Simulation summary

V3(O2)F13 (space group P21/m, No. 11), element: O | BSE on r2SCAN | BSE core-exciton binding energy of the first O K-edge peak 2.0 eV | O K-edge XLD 12.21 Mb